First-principles data

r²SCAN run on Sc2CoGaSe (P4/nmm, tetragonal) finished: n(Sc 3d) per atom summed over filled states = 1.9, scandium 3d band centre (filled states only, Fermi level at zero) = -2.42 eV, n(Co 3d) per atom summed over filled states = 7.8, cobalt 3d band centre (filled states only, Fermi level at zero) = -1.96 eV, n(Ga 4s) per atom summed over filled states = 1.3, gallium 4s band centre (filled states only, Fermi level at zero) = -6.88 eV
r²SCAN run on Ni2InS3 (Pc, monoclinic) finished: N(EF) = 0.19 per eV per atom
r²SCAN run on VGeAs (P4/nmm, tetragonal) finished: σ_abs/V for a small spherical nanoparticle in water at λ = 400–700 nm = 5.8 μm²/μm³, σ_abs/V for a small spherical nanoparticle in water at λ = 700–1350 nm = 2.2 μm²/μm³
r²SCAN run on CoNi2Rh (I-4m2, tetragonal) finished: CIE 1976 lightness = 86, CIELAB a* = 0.00, CIELAB b* = 1, chroma in the CIE L*a*b* colour space = 1